diamond cubic silicon (space group No. 227), sulfur on a lattice site paired with boron on a lattice site, charge 0, spin 1/2, about C3v symmetry, nucleus: Si with 1 S at 2.33 Å and 3 Si at 2.34 to 2.37 Å, 4.37 Å from the atom with the most spin, mean of 3 alike; DD-PBE0 on HSE06 geometries (remark: probably depends on the cell's size); integrated spin magnetization in the atom's Voronoi volume: 0.047 electrons